First-principles data

With LDA, we obtain for Ga3InP4 in P-4m2 a formation energy of -0.34 eV per atom.
With PBEsol, we obtain for Al4PAs3 in I-42m (remark: without LO-TO splitting) a highest zone-center phonon frequency of 403 cm⁻¹.
With PBEsol, we obtain for WSiC2 in R3m a volume of 11.5 Å³ per atom.
With r2SCAN, we obtain for B32 AlLi (-1% strain applied along the [110] axis) a volume of 15.9 Å³ per atom.